rhombohedral YBiTeSe in R3m / DFT (PBEsol) / DOS near EF (about ±0.2 eV): 0.527 states/eV per atom / mean magnitude of the group velocity on the Fermi surface: 4.535 10⁵ m/s
trigonal CoNi₂Si₆ in P3̄m1 / DFT (r2SCAN) / DOS near EF (about ±0.2 eV): 0.139 states/eV per atom
cubic PtIn₂ in Fm3̄m / WC / DOS near EF (about ±0.2 eV): 0.376 states/eV per atom / mean magnitude of the group velocity on the Fermi surface: 11.44 10⁵ m/s
trigonal ScGe₂InTe₅ in P3m1 / DFT (r2SCAN) (remark: doubtful) / DOS near EF (about ±0.2 eV): 0.091 states/eV per atom
orthorhombic Co₂NiSi₆ in Immm / RPBE / DOS near EF (about ±0.2 eV): 0.207 states/eV per atom
TaNbN2 in P-6m2 / rSCAN / DOS near EF (about ±0.2 eV): 0.046 states/eV per atom
rhombohedral SbGaNAs in R3m / DFT (PBEsol) / DOS near EF (about ±0.2 eV): 0.432 states/eV per atom / mean magnitude of the group velocity on the Fermi surface: 5.720 10⁵ m/s
orthorhombic BaPbRu₂O₆ in Imm2 / WC / DOS near EF (about ±0.2 eV): 0.594 states/eV per atom / spin polarization near EF: -0.07 % / maximum site-projected spin moment: 0.988 Bohr magnetons
orthorhombic CoNiGe₂ in Pmc2₁, (100) plane strained biaxially by +0.75% / DFT (PBE) / DOS near EF (about ±0.2 eV): 0.395 states/eV per atom / energy difference ΔE with respect to the unstrained lattice: 0.638 meV atom⁻¹ / average in-plane normal stress (+ tensile, − compressive): 0.790 GPa
cubic Laves phase LuAl2 in Fd-3m / PW91 / DOS near EF (about ±0.2 eV): 0.587 states/eV per atom
InGaAsSb in P3m1 / DFT (r2SCAN) / DOS near EF (about ±0.2 eV): 0.090 states/eV per atom
orthorhombic MnFe₃Pt₂Ni₂ in Pmmm / r2SCAN+rVV10 / DOS near EF (about ±0.2 eV): 0.461 states/eV per atom / spin polarization near EF: -46.69 % / maximum site-projected spin moment: 3.728 Bohr magnetons
hexagonal HfGa in P6̄m2 / DFT (PBEsol) / DOS near EF (about ±0.2 eV): 1.019 states/eV per atom / mean magnitude of the group velocity on the Fermi surface: 3.959 10⁵ m/s
monoclinic AuAgSn₃ in C2, uniaxial ε_[100] = +4.5%, ε⊥ = 0 / DFT (r2SCAN) / DOS near EF (about ±0.2 eV): 0.377 states/eV per atom / uniaxial stress (+ tensile, − compressive): 3.219 GPa
tetragonal SrCaCu₂S₄ in P4/mmm / LAK (remark: doubtful) / DOS near EF (about ±0.2 eV): 0.249 states/eV per atom
hexagonal TiAs (titanium arsenide) in P6₃/mmc, (0001) plane strained biaxially by +1% / DFT (PBE) / DOS near EF (about ±0.2 eV): 0.490 states/eV per atom / energy difference ΔE with respect to the unstrained lattice: 1.748 meV atom⁻¹ / average in-plane normal stress (+ tensile, − compressive): 1.718 GPa
NaCl-type cadmium telluride, -0.75% [110] uniaxial strain / DFT (PBEsol) / DOS near EF (about ±0.2 eV): 0.436 states/eV per atom / mean magnitude of the group velocity on the Fermi surface: 5.802 10⁵ m/s / energy difference ΔE with respect to the unstrained lattice: 0.251 meV atom⁻¹ / uniaxial stress (+ tensile, − compressive): -0.366 GPa
orthorhombic Sc₂GeSi in Amm2, +1% (001) biaxial strain, out-of-plane dimension fixed / DFT (PBE) / DOS near EF (about ±0.2 eV): 0.515 states/eV per atom / mean magnitude of the group velocity on the Fermi surface: 4.358 10⁵ m/s / energy difference ΔE with respect to the unstrained lattice: 2.882 meV atom⁻¹ / average in-plane normal stress (+ tensile, − compressive): 2.387 GPa
tetragonal Fe₄Co₃Ni in P4/mmm, +1.5% [110] uniaxial strain / DFT (PBE) / DOS near EF (about ±0.2 eV): 0.999 states/eV per atom / spin polarization near EF: -70.84 % / maximum site-projected spin moment: 2.823 Bohr magnetons / energy difference ΔE with respect to the unstrained lattice: 0.342 meV atom⁻¹ / uniaxial stress (+ tensile, − compressive): 0.825 GPa
B2 RuAl in Pm-3m, at 3 GPa / DFT (r2SCAN) / DOS near EF (about ±0.2 eV): 0.743 states/eV per atom / mean magnitude of the group velocity on the Fermi surface: 5.904 10⁵ m/s / melting temperature: 2810 K [expt.: RuAl (B2, Pm-3m) at ambient pressure: melting point 2333 K]
trigonal WNbS₃Se in P3m1 / DFT (PBE) / DOS near EF (about ±0.2 eV): 0.450 states/eV per atom
CrSe2, sheet, +4% uniaxial strain in its plane, at right angles to a shortest lattice vector, other dimensions held / DFT (r2SCAN) / DOS near EF (about ±0.2 eV): 0.636 states/eV per atom / spin polarization near EF: 71.80 % / maximum site-projected spin moment: 2.669 Bohr magnetons / energy difference ΔE with respect to the unstrained lattice: 9.613 meV atom⁻¹ / 2D uniaxial stress σ (positive in tension): 1.993 N/m
orthorhombic Ru₅CoSi₂Ge in Amm2 / DFT (PBE) / DOS near EF (about ±0.2 eV): 0.787 states/eV per atom / spin polarization near EF: 16.39 % / maximum site-projected spin moment: 0.935 Bohr magnetons
C15 ZrZn₂ in Fd3̄m, P = 2.5 GPa / optB88-vdW / DOS near EF (about ±0.2 eV): 1.264 states/eV per atom
monoclinic SrLuAl₄Ge₄ in P2/m, +2.4% (001) biaxial strain, out-of-plane dimension fixed / DFT (PBEsol) / DOS near EF (about ±0.2 eV): 0.241 states/eV per atom
VH2 in Fm-3m, on the lattice of TiH2 / DFT (PBE) / DOS near EF (about ±0.2 eV): 0.598 states/eV per atom / mean magnitude of the group velocity on the Fermi surface: 2.866 10⁵ m/s / maximum site-projected spin moment: 0.001 Bohr magnetons
rhombohedral PtAu in R3̄m, (0001) plane strained biaxially by -0.8% / DFT (PBE) / DOS near EF (about ±0.2 eV): 0.544 states/eV per atom / mean magnitude of the group velocity on the Fermi surface: 6.718 10⁵ m/s
cubic NiSiAs in F4̄3m / DFT (PBEsol) / DOS near EF (about ±0.2 eV): 0.584 states/eV per atom / mean magnitude of the group velocity on the Fermi surface: 5.801 10⁵ m/s
Nb3TiN4 in P-6m2 / RPBE / DOS near EF (about ±0.2 eV): 0.349 states/eV per atom
monoclinic W₂MoGe₃Si₃ in Cm / DFT (PBE) (remark: doubtful) / DOS near EF (about ±0.2 eV): 0.153 states/eV per atom
Ta2Nb2C2TeS in Pmm2, +1% uniaxial strain along [010] / revPBE / DOS near EF (about ±0.2 eV): 0.363 states/eV per atom / energy difference ΔE with respect to the unstrained lattice: 1.250 meV atom⁻¹ / uniaxial stress (+ tensile, − compressive): 2.700 GPa
tetragonal La₂CoAlO₆ in P4/mmm / DFT (PBEsol) / DOS near EF (about ±0.2 eV): 0.366 states/eV per atom / spin polarization near EF: -73.06 %